We ran optB88-vdW on rev-vdW-DF2 geometries on an ordered monolayer of the amine C4H11N (R-NH2 → RNH2*, R = butyl) on bare Cu(111) (5.21 molecules per nm², 2 per cell) (remark: this kind of calculation missed its lab check; such changes were mostly too negative; noisy by about 0.05 eV; not every molecule is bonded to the surface) and found that its change in work function on coating is -2.04 eV.